Computed values

We ran r²SCAN on an O atom (bonded to 1 In and 3 Zn; 3.21 Å from the defect) at an O vacancy holding one H (charge -1; as H on metal; the missing O was bonded to 1 In and 2 Zn; nearest metals Zn at 1.8 Å, Zn at 2.0 Å, In at 2.2 Å, In at 3.2 Å and Zn at 3.3 Å) in amorphous In-Zn mixed oxide with a molar In-to-Zn ratio of 1:2 (remark: not checked against measurements; a learned potential made the glass; it may ionize in a larger cell; metals trap two of the electrons, and in HSE06 such forms are almost never as stable as charge +1; without the cell's charged background, about 0.2 eV higher per unit of positive charge; with the core hole its sign may differ) and found that its initial-state O 1s binding-energy shift (relative to its element's mean in the defect-free film) is 0.32 eV and its initial-state O 1s binding-energy shift (relative to the same atom without the defect) is 0.02 eV.